Within r2SCAN meta-GGA, BaCuF5 (Immm, no. 71) is found to have a formation energy per atom of -2.7 eV/atom.
Sr2GdCu2IrO8 (P4/mmm) was studied in r2SCAN meta-GGA, where its formation energy per atom equals -2.0 eV/atom.
Within r2SCAN+rVV10, CdH10C8O12 (P-1) is found to have a formation energy per atom of -0.8 eV/atom.
Within r2SCAN+rVV10, C14H7F4NO (P-1, no. 2) is found to have a formation energy per atom of -0.3 eV/atom.
Gd3O4Cl (Cmcm, no. 63) was studied in r2SCAN meta-GGA, where its formation energy per atom equals -3.6 eV/atom.
Within r2SCAN meta-GGA, Ti5CoRh4 (P4/mmm, no. 123) is found to have a formation energy per atom of -0.7 eV/atom.
Within r2SCAN meta-GGA, YCo2Al2 (I4/mmm, no. 139) is found to have a formation energy per atom of -0.3 eV/atom.
Na2CoSe2 (Ibam, no. 72) was studied in r2SCAN meta-GGA, where its formation energy per atom equals -0.9 eV/atom.